compound & case & method & remark & result \\
\hline
a-SiO2 (4.1 Si-CH3/nm²) & etch step (*O)3Si(CH3) + HCl(g) → (*O)3SiCl + CH4(g) (HCl replacing CH3), Si site, reactant r(Si-O) = 1.62, 1.64, 1.67 Å and r(Si-C) = 1.85 Å, rupture of the 1.85 Å bond, A_cell = 1.45 nm² & r2SCAN+rVV10 & may include the release of crowding strain; one patch of a glass that a learned potential made; one site of one small amorphous model & newly formed Si–Cl bond distance in the product state 2.05 angstrom \\
silicon (100)-(2×1) with a single hydrogen on each dimer atom & etch step (*Si)2SiCl2 + Cl2(g) → (*Si)SiCl3 + *SiCl (Cl2 breaking the Si-Si back bond; once the site has reacted with 1 HCl), simulation cell with a 1.18 nm² cross-section parallel to the surface & r2SCAN+rVV10 & - & length of the new Si-Cl bond in the product (shorter of two) 2.06 Å; length of the new Si-Cl bond in the product (longer of two) 2.14 Å \\
Si0.5Ge0.5(100)-(2×1), with one Cl on each dimer atom & etch step (*Ge)(*GeCl)(*Si)SiCl + HCl(g) → (*GeCl)(*Si)SiCl2 + *GeH (HCl breaking the Si-Ge back bond), simulation cell with a 1.22 nm² cross-section parallel to the surface & r2SCAN+rVV10 & one random arrangement of the alloy & d(Si–Cl) of the new bond in the product 2.05 angstrom; d(Ge–H) of the new bond in the product 1.54 angstrom \\